Task: estimate the r2SCAN meta-GGA result for ScZr2Al2 [P4/mbm].
Answer: magnetic moment on the scandium atom 0.16 Bohr magnetons and magnetic moment on the zirconium atom 0.08 Bohr magnetons